Ba3Cs4Na5 (Amm2, #38) was studied in GGA-PBE (remark: doubtful: it includes the strain energy of another functional's geometry), where its formation enthalpy equals 0.12 eV per atom.
Within GGA-PBE, AlAs2Ga2P (P1, #1) is found to have a formation enthalpy of -0.41 eV per atom.
Within GGA-PBE, Rh3W (P63/mmc, #194) is found to have a formation enthalpy of -0.28 eV per atom.
Within GGA-PBE, AsIn2P (Cm, #8) is found to have a formation enthalpy of -0.25 eV per atom.
Within MACE-MPA-0 (machine-learned potential), AlGaP2 (P3m1, #156) is found to have a formation enthalpy of -0.53 eV per atom.
Ba3MoO8Ti (R3m, #160) was studied in GGA-PBEsol, where its formation enthalpy equals -2.82 eV per atom.
Within GGA-PBE, GeSi3Sn2 (Imm2, #44) is found to have a formation enthalpy of 0.15 eV per atom.
GePt6SiTa (P-6, #174) was studied in r²SCAN (remark: doubtful: it includes the strain energy of another functional's geometry), where its formation enthalpy equals -0.44 eV per atom.
SSe3Si2 (C2, #5) was studied in r²SCAN (remark: doubtful: it includes the strain energy of another functional's geometry), where its formation enthalpy equals -0.56 eV per atom.
Sc2Ge4TaNbO16 (C2) was studied in SevenNet-l3i5+D3(BJ) (machine-learned potential), where its formation enthalpy equals -2.39 eV per atom.
GaIn4Sb5 (Imm2, #44) was studied in GGA-PBEsol, where its formation enthalpy equals -0.08 eV per atom.
ZrSeS2 (Pm) was studied in LDA (remark: doubtful: it includes the strain energy of another functional's geometry), where its formation enthalpy equals -1.29 eV per atom.
Ga2SSe (R3m, #160) was studied in revPBE+D3(BJ) (remark: doubtful: it includes the strain energy of another functional's geometry), where its formation enthalpy equals -0.64 eV per atom.
Within MACE-MPA-0 (machine-learned potential), GeIn2O7Si (Cm, #8) is found to have a formation enthalpy of -2.10 eV per atom.
Within WC, AlO3Y (R-3c, #167) (remark: doubtful: it includes the strain energy of another functional's geometry) is found to have a formation enthalpy of -3.40 eV per atom. Measurements on AlO3Y (perovskite, Pnma) find a formation enthalpy of -1813.4 kJ/mol (298 K).
Within PET-OMat-S (machine-learned potential), a 2D sheet of BrClCu (Cm, #8) (1-layer-thick film) (remark: doubtful: it includes the strain energy of another functional's geometry) is found to have a formation enthalpy of -0.56 eV per atom.
Within GGA-PBEsol, InN3Sc2 (Immm, #71) is found to have a formation enthalpy of -1.32 eV per atom.
SnSTe (P3m1) was studied in PET-OMat-S (machine-learned potential) (remark: doubtful: it includes the strain energy of another functional's geometry), where its formation enthalpy equals -0.15 eV per atom.
Within rSCAN, AlGeO4Rb (P63, #173) (remark: doubtful: it includes the strain energy of another functional's geometry) is found to have a formation enthalpy of -2.44 eV per atom.
GaInP2 (P3m1, #156) was studied in revPBE+D3(BJ) (remark: doubtful: it includes the strain energy of another functional's geometry), where its formation enthalpy equals -0.21 eV per atom.
A 2D sheet of Se4SnZr was studied in PET-MAD-S 1.6 (machine-learned potential), where its formation enthalpy equals -0.94 eV per atom.
HfO8Si3 (Immm, #71) was studied in LDA (remark: doubtful: it includes the strain energy of another functional's geometry), where its formation enthalpy equals -3.09 eV per atom.
Within MACE-MPA-0 (machine-learned potential), Al2AsGaP2 (P3m1, #156) is found to have a formation enthalpy of -0.52 eV per atom.
Within MACE-MPA-0+D3(BJ) (machine-learned potential), a 2D sheet of C2GeO4Si3 (C2, #5) (1-layer-thick film) is found to have a formation enthalpy of -1.39 eV per atom.
Within MACE-MPA-0 (machine-learned potential), BrClCs8N2 (F-43m, #216) is found to have a formation enthalpy of -0.28 eV per atom.
Na4O5Se (P-1, #2) was studied in MACE-MPA-0 (machine-learned potential), where its formation enthalpy equals -1.44 eV per atom.
HfSiSe (P4/nmm) was studied in GGA-PBEsol, where its formation enthalpy equals -1.09 eV per atom.
Within rSCAN, Bi2GeTe4 (R3m, #160) (remark: doubtful: it includes the strain energy of another functional's geometry) is found to have a formation enthalpy of -0.17 eV per atom. In experiments on Bi2GeTe4 (R-3m), the formation enthalpy is -114 kJ/mol.
Within GGA-PBE, O4SiSn (Cmmm, #65) (remark: doubtful: it includes the strain energy of another functional's geometry) is found to have a formation enthalpy of -1.87 eV per atom.
N6NbTa4V (P-6, #174) was studied in GGA-PBEsol, where its formation enthalpy equals -1.32 eV per atom.
2H-S2Sn was studied in PBE+D3(BJ), where its formation enthalpy equals -0.55 eV per atom. In experiments on it, the formation enthalpy is -0.532 eV/atom (298 K).
rock-salt BaSe (Fm-3m) was studied in r²SCAN, where its formation enthalpy equals -2.39 eV per atom. Experiment gives it a formation enthalpy of -89 kcal/mol (298.15 K).